First-principles data

Crystal, Space group, System, Functional, Remark, Result, lab value
PdNi3Ge2Si2, Pm, -, PBE, -, formation energy -0.39 eV atom⁻¹, -
HfZr4NbN6, "Cm, no. 8", -, BLYP, -, DOS within ~0.4 eV of E_F 0.378 states/eV per atom, -
double perovskite MgLa2TiO6, -, -0.8% uniaxial strain along [100], PBEsol, -, computed band-gap energy 3.27 eV, -
HfMo3N4, "P4/mmm, no. 123", -, optB88-vdW, doubtful: it includes the strain energy of another functional's geometry, formation energy -0.67 eV atom⁻¹, -
Cd2AsCl, "R3m, no. 160", -, PET-OMAD-S (machine-learned potential), -, formation energy -0.32 eV atom⁻¹, -
TaN, P63mc, -, r2SCAN, -, DOS within ~0.2 eV of E_F 0.175 states/eV per atom, -
Hf2Ti2CrN5, "I4mm, no. 107", -, PBEsol, -, calculated density 9.419 g cm⁻³; mean NN distance 2.092 Å; unit cell dimension a 3.066 Å; c lattice constant 21.57 Å; mean Cr-site bond distance (CN = 6) 2.143 Å, -
C14 Be2Fe, "P6_3/mmc, no. 194", -, PBEsol, -, unit cell dimension a 4.135 Å; c lattice constant 6.727 Å; calculated density 4.926 g cm⁻³; mean NN distance 2.155 Å, "a = 4.215, c = 6.853 Å (C14), density 4.632 g/cm³ (X-ray density)"
In4GaP3As2, R3m, -2.4% biaxial strain in the (0001) plane, PBEsol, -, ε_zz (z normal to the (0001) plane) 1.474 %, -
tetragonal perovskite lead titanate, -, +3% uniaxial strain along [001], GW (G0W0@PBE), "doubtful: the step to a band edge, which was taken from another method's bands, may not hold here", computed E_g (direct) 4.164 eV, -
K5NI2, "P4/mmm, no. 123", -, SevenNet-0 (machine-learned potential), without LO-TO splitting, highest phonon wavenumber at q = 0 (without LO–TO splitting) 201 cm⁻¹, -
orthorhombic platinum monogermanide, -, +1.6% biaxial strain in the (001) plane, r2SCAN, -, distance from germanium to the furthest atom in its first coordination sphere 2.728 Å; ε_zz (z normal to the (001) plane) -1.644 %, -